Computed values

Crystal	Case	Method	Remark	Energy released on binding a free H atom, with the defect in charge state 0 both before and after [eV]	Binding energy (BE) relative to gas-phase atomic H (E<sub>F</sub> − E<sub>VBM</sub> = 0 in GaN, positive means bound) [eV]	H binding energy E<sub>b</sub> (free-atom reference, positive if bound, E<sub>F</sub> at GaN midgap) [eV]	Hydrogen binding energy referenced to the isolated atom in the n-type limit (Fermi energy at the CBM of GaN, positive if favorable) [eV]
•N≡Ga3 dangling bond with an added H, near the interface of Si<sub>3</sub>N<sub>4</sub> on polar-face GaN	1.1 Å from the Si<sub>3</sub>N<sub>4</sub>/N-face GaN(000-1) interface (interface 2), on the GaN side	HISS	one site in one model; a lower structure may be missing; not checked against measurements	4.91	4.91	4.75	2.72